Calculated properties

When HfTaN2 [P-6m2] is calculated with LDA, the mean atomic volume is 10.6 A^3/atom.
We ran TASK on tetragonal GaAl2As3 [I-4m2] (-1% uniaxial strain along [001]) and found that its conduction-band effective mass is 0.20 m0.